Calculated properties

| Crystal | Space group | Case | Method | Calculated bandgap [eV] | experimental value |
|---|---|---|---|---|---|
| α-B | R-3m | +0.8% uniaxial strain along [11-20] | DFT (PBEsol) | 1.37 | unstrained B (phase not stated): band gap = 1.5 eV (approximate) |
| CsKNH5 | Cm | - | hybrid DFT (HSE06) | 4.23 | - |